Simulation summary

Compound  Space group  System  Functional  Remark  Result
bare TiN(100)  -  reaction Ru(EtCp)(dmpd) → Ru(EtCp)* + dmpd* (Ru(EtCp)(dmpd) = (2,4-dimethylpentadienyl)(ethylcyclopentadienyl)ruthenium) at a full inhibitor layer of aniline (bound by aniline → C6H6N* + ½ H2; 4.5 per nm²), 1.78 nm² cell  rev-vdW-DF2//r2SCAN+rVV10  not checked against measurements; a surface atom is drawn up, over an unknown barrier; from a constrained structure, not a true saddle; its electronic state is in doubt  transition-state energy (relative to the separated reactants) 6.17 eV; activation barrier (from the adsorbed state) 6.65 eV; shift of the transition-state energy by the inhibitor (inhibited less uninhibited surface, each at its best site) 5.80 eV
monoclinic ZrO2  P21/c  C on O's site next to N on O's site, in its lowest form at each charge  HSE06  not checked against measurements  relaxation volume (charge +3, Fermi level at the valence band top) 5.5 Å³; relaxation volume (charge +3, Fermi level at the conduction band bottom) 3.8 Å³; slope of the formation energy with tensile biaxial strain in the (001) plane (charge +3, Fermi level at the valence band top) -49 meV/%; slope of the formation energy with tensile strain under uniaxial stress along [100] (charge +3, Fermi level at the valence band top) 36 meV/%
amorphous SiO2 surface bearing 4.1 OH groups per nm²  -  reaction O-H* + Mo(cht)(CO)3 → O-Mo(CO)3(cht·H)* (Mo(cht)(CO)3 = tricarbonyl(cycloheptatriene)molybdenum) at a full inhibitor layer of trimethoxy(propyl)silane (bound by Si(nPr)(OMe)3 + H* → SiC5H13O2* + CH4O; 2.8 per nm²), 10 Pa gas pressure, 1.45 nm² cell  transition-state theory on ωB97M-V//r2SCAN+rVV10  not checked against measurements; from a constrained structure, not a true saddle; one patch of a glass that a learned potential made; the final products' energy is unknown; the slab has a lower form; with estimated vibrations  log10 of the net rate per site in s⁻¹, ignoring competing reactions (150 °C) -28.3; log10 of the net rate per site in s⁻¹, ignoring competing reactions (250 °C) -23.2; log10 of the net rate per site in s⁻¹, ignoring competing reactions (350 °C) -19.7
3-layer stack of WSi2N4 in AbBcBbA BaAcAaB AbBcBbA stacking  -  stacking sequence read from the bottom up, capital letters denote anions  rev-vdW-DF2  not checked against measurements  lattice constant (fixed at the lone layer's) 2.909 Å; interlayer binding energy (per interface) 26.15 meV/Å²; electrostatic potential step (vacuum above minus below) 0.0 mV; out-of-plane 2D polarization (positive upward) 0.000 pC/m
InGaZnO4  P2/m  Al on Zn's site next to a vacancy of O, with its cations ordered, on the O site with 3 In + 1 Zn neighbours at a mean 2.12 Å, net spin 1 μB at charge +2 and 0 μB at charge +1, in a metastable form at charge +1  DD-r2SCAN  one charge is never the lowest (negative U); the pair isn't bound at some charges; such barriers missed their lab check, and real ones can be far lower  Marcus capture barrier (electron capture at charge +2) 0.00 eV; classical capture barrier from the configuration-coordinate curves (hole capture at charge +1) 1.15 eV; Marcus capture barrier (hole capture at charge +1) 1.37 eV
dititanium nitride (Ti2N)  P4_2/mnm, No. 136  C diffusing interstitially, at rest C takes a site of N and pushes that atom out, at the highest saddle for diffusion along [001], C next to 4 Ti  r2SCAN  rough, from a coarse k-mesh  relaxation volume 4.0 Å³
Si–N bond rupture upon H3PO4 attack on the silicon nitride model compound Si(NH2)(OH)2-NHSiH3 in aqueous media  -  3 additional explicit water molecules, 1 M etchant, associative mechanism  ωB97M-V/SMD//B3LYP-D4  this method missed its lab check  Gibbs energy of the reactant complex relative to the separated reactants (25 °C) -9.8 kJ/mol; Gibbs energy of the first transition state relative to the separated reactants (Si-O forms, 25 °C) 9.4 kJ/mol; Gibbs energy of the first intermediate relative to the separated reactants (adduct, 25 °C) -37.2 kJ/mol; Gibbs energy of the second transition state relative to the separated reactants (H transfer, 25 °C) -3.0 kJ/mol; Gibbs energy of the second intermediate relative to the separated reactants (adduct, 25 °C) -33.9 kJ/mol; Gibbs energy of the third transition state relative to the separated reactants (Si-N breaks, 25 °C) -13.6 kJ/mol
nitrogen incorporated in place of oxygen in an amorphous oxide of In, Ga and Zn in the atomic ratio 2:1:3  -  O site originally coordinated by Zn (1.89 Å) and two In (2.05 and 2.12 Å)  r2SCAN  a learned potential made the glass; not checked against measurements, and a related check on crystals missed; a single hole may be bound too weakly; one site in one model  transition level below conduction band (+1/0) 0.40 eV; transition level below conduction band (0/-1) -0.28 eV; transition level above valence band (+1/0) 0.53 eV; transition level above valence band (0/-1) 1.21 eV
Bi at the Cu(111)/β-Si3N4(0001) coincidence interface  -  area per solute 0.50 nm², supercell with 9:1 surface cells, rotation angle 0°, in-plane strains in Si3N4 of -0.3% and -0.3%  PBEsol  the same calculation in r2SCAN missed its lab check; an idealized interface, with no sites tried inside the Si3N4; the conductor would break within itself first; the fracture surfaces are metastable  Rice-Wang change in the work of separation per solute atom (negative if embrittling) (solute on the Cu fracture surface) -2.02 eV
stepwise complex formation [SbCl4(H2O)]⁻ + Cl⁻ ⇌ [SbCl5]²⁻ + H2O in water  -  -  ωB97M-V/C-PCM//B3LYP-D4 with no outer waters  the same calculation in ωB97M-V/SMD missed its lab check  log10 of the binding constant at 25 °C 2.1
C-type scandium sesquioxide  -  C interstitial, under the most favourable growth conditions for the dopant, Δμ_C = 0 eV relative to the elemental phase  r2SCAN with HSE06 band edges  a lower state may be missing; not checked against measurements  formation energy with Fermi level at valence band top (charge +3) -2.96 eV; formation energy with Fermi level at valence band top (charge +2) -0.82 eV; formation energy with Fermi level at valence band top (charge +1) 2.20 eV; formation energy with Fermi level at valence band top (charge 0) 5.85 eV; formation energy with Fermi level in mid gap 4.87 eV
vacancy-compensated Mg-doped HfO2 in the antipolar Pbca structure, 3.12% Mg on cation sites, 1.56% V_O on O sites  -  -3% biaxial strain relative to the polar phase's (001) plane, lowest-energy orientation for this phase, one Hf31MgO63 SQS cell  HSE06 on r2SCAN+rVV10 geometries  not checked against measurements  energy relative to the polar Pca21 film -95.0 meV per formula unit
Si0.5Ge0.5(100) with Si–OH and Ge–H on every dimer, alternating sides along the dimer row  -  surface Ge atom (bonded to H and 3 Si; 1.6 Å below the surface's top heavy atom)  r2SCAN+rVV10  one random arrangement of the alloy  bond length Ge-H 1.54 Å; shortest bond length Ge-Si 2.40 Å; longest bond length Ge-Si 2.46 Å
the gas-phase dissociative ionization e⁻ + BF3(PMe3) → BF3⁺ + PMe3 + 2 e⁻  -  -  B2GP-PLYP-D3(BJ)//ωB97X-D3(BJ)  not checked against measurements  thermochemical threshold energy at 0 K 16.12 eV
wurtzite Al0.67Sc0.33N with 16.7% Gd on the cation sublattice  -  fully relaxed, single Al24Sc16Gd8N48 SQS  r2SCAN+rVV10  -  effective coordination number of Al 3.9; mean bond length of Al 1.921 Å; effective coordination number of Sc 4.0; mean bond length of Sc 2.102 Å; effective coordination number of Gd 4.1; mean bond length of Gd 2.260 Å
polar Pca2_1 Hf0.5Zr0.5O2(001) slab between the (110) faces of two tungsten electrodes shorted together  -  8 cation planes thick, ordered alloy, bcc W strained to fit the film, abrupt single-domain model, polarization counted from cubic fluorite, with 1 O removed for each outermost cation at its top interface  TASK on r2SCAN+rVV10 geometries  not checked against measurements  difference between the polarities in the two interfaces' mean electron barrier (polarized up minus down) -0.94 eV
gaseous Si(NH2)2  -  name: diamidosilicon  binary-encounter-Bethe (BEB) theory on Hartree-Fock orbitals with an ωB97M-V threshold  not checked against measurements  total electron-impact ionization cross section at 70 eV 8.48 Å²; total electron-impact ionization cross section at 100 eV 8.13 Å²; total electron-impact ionization cross section at 200 eV 6.33 Å²; total electron-impact ionization cross section at 500 eV 3.67 Å²; total electron-impact ionization cross section at 1000 eV 2.21 Å²
Ru_3 cluster supported on a MoS2 monolayer  -  unreacted with the surface  rev-vdW-DF2  the same calculation in r2SCAN+rVV10 missed its lab check  energy of the heaped or upright form less the flat-lying form 0.68 eV
wurtzite gallium mononitride  -  Si replacing N, μ_tot(q = +2) = 1 μB, μ_tot(q = +1) = 2 μB, q = +2 in a metastable atomic configuration  HISS + one-dimensional multiphonon theory with HSE06 coupling  one charge is never the lowest (negative U); the same atoms are lower as another defect; the carrier changes its orbital on the way; from an extrapolated curve; other routes probably dominate; such values missed their lab check badly, and real capture can be far faster  direct multiphonon capture cross-section at 300 K (hole capture at charge +1) 2e-19 cm²
glassy Hf2Si2O5N2  -  reaction Hf-N + H2O → Hf-OH + H-N of one molecule with one Hf-N bond, one 2.01 Å bond chosen for a low-energy saddle point, first shell 3 O + 2 N around the attacked Hf and 4 Hf around the leaving N, whose remaining bonds make angles of 96°, 103° and 151° with that bond  PBE0-D3(BJ) on r2SCAN+rVV10 geometries  the same calculation in r2SCAN+rVV10 missed its lab check on reaction energies; a learned potential made the glass; other bonds change too; the search is unsure in glasses with a metal; the attacked bond doesn't fully break  reaction energy (from the free gas and the empty glass, negative if favourable) -1.59 eV
zirconium disilicide (ZrSi2)  Cmcm, No. 63  no deviation from stoichiometry  RPBE + transition-state theory with r2SCAN vibrations  the same calculation in r2SCAN missed its lab check on diffusion in compounds; a lower path may exist  Arrhenius activation energy at 300 °C of the net-transport (not tracer) diffusivity of whole formula units (along c) 4.33 eV; log10 of the net-transport (not tracer) diffusivity of whole formula units in cm²/s at 100 °C (along c) -57.4; log10 of the net-transport (not tracer) diffusivity of whole formula units in cm²/s at 300 °C (along c) -37.0; log10 of the net-transport (not tracer) diffusivity of whole formula units in cm²/s at 400 °C (along c) -31.3
ordered Hf0.5Zr0.5O2  Pc, No. 7  La replacing Zr, polar orthorhombic phase, Hf and Zr in alternate (001) planes, charge +1, spin 1, about C1 symmetry, nucleus: Hf with 7 O at 2.02 to 2.27 Å, 7.73 Å from the atom with the most spin  r2SCAN on HSE06 geometries  a lower, rearranged state exists; the defect's images may have set the spin's place  net spin on the atom (in its Voronoi cell) 0.007 electrons
interstitial O in amorphous In2O3  -  at a site where it rests at charge 0 as a peroxide ion, with O bonded to In at 2.13 Å, In at 2.32 Å, and O bonded to In at 2.18 Å, In at 2.20 Å, In at 2.47 Å  HISS  a learned potential made the glass; not checked against measurements, and a related check on crystals missed; a single hole may be bound too weakly; one site in one model  transition level below conduction band (0/-1) 1.67 eV; transition level below conduction band (-1/-2) 1.37 eV; transition level above valence band (0/-1) 1.17 eV; transition level above valence band (-1/-2) 1.47 eV
amorphous In-Ga-Zn-O (In:Ga:Zn = 1:2:1)  -  O atom (bonded to 1 In, 1 Ga and 2 Zn; 3.75 Å from the defect) at interstitial H (charge +1; as a hydroxyl; nearest metals Zn at 2.4 Å, Zn at 2.5 Å, Zn at 2.7 Å, Ga at 3.1 Å and Ga at 3.1 Å)  LAK on r2SCAN geometries  such values missed their lab check; a learned potential made the glass  quadrupole coupling C_Q of ¹⁷O -1.97 MHz